First-principles data

Crystal  Space group  Case  Theory  Longest Sr–X distance (X = first-shell neighbor) [Å]  Relative change in the (010) interplanar spacing [%]
SrSc2O4  Ama2  -0.5% biaxial strain in the (010) plane  r²SCAN  2.727  0.483